When a Pb-on-Ti antisite (Pb_Ti) in Ti2PbO6 (C2/m, #12) (in equilibrium with the phases into which the crystal would decompose) is calculated with r²SCAN with HSE06 band edges, the formation energy with Fermi level at valence band top (charge 0) is 1.03 eV.
When a Zn vacancy defect (Vac_Zn) in 10H-zinc sulphide (site 2b at 1/3 2/3 0.1, in the growth that favours it most) is calculated with r²SCAN with HSE06 band edges, the formation energy with Fermi level at valence band top (charge +2) is 1.43 eV, the formation energy with Fermi level at valence band top (charge +1) is 2.43 eV, the formation energy with Fermi level at valence band top (charge 0) is 2.79 eV, the formation energy with Fermi level at valence band top (charge -1) is 3.14 eV and the formation energy with Fermi level at valence band top (charge -2) is 4.47 eV.
We ran r²SCAN with HSE06 band edges on Eu on Cd's site in stannite Cu2CdSnS4 (I-42m) (in the growth that favours it most) and found that its formation energy with Fermi level at valence band top (charge 0) is 1.08 eV.
We ran r²SCAN with HSE06 band edges on an O interstitial (O_i) in Be2Na4K2O5 (P42/mnm, #136) (in the growth that favours it most) (remark: further charges may be stable) and found that its formation energy with Fermi level at valence band top (charge 0) is 1.30 eV, its formation energy with Fermi level at valence band top (charge -1) is 3.86 eV and its formation energy with Fermi level at valence band top (charge -2) is 6.35 eV.